Calculated properties

| Formula | Symmetry | Case | Method | Remark | Result |
|---|---|---|---|---|---|
| intermetallic ScZrIrAg | F-43m | - | hybrid DFT (HSE06) | doubtful: it includes the strain energy of another functional's geometry | E_f -0.62 eV atom⁻¹ |
| scandium gallium aluminum nitride (ScGa2Al3N6) | P3m1 | neutral Ga antisite on the Al site (site 1 of 3), 36-atom simulation cell | GW (G₀W₀@HSE06) | - | calculated widest band gap in the vicinity of the Fermi level 4.539 eV; calculated electronic gap between occupied and empty levels 4.539 eV |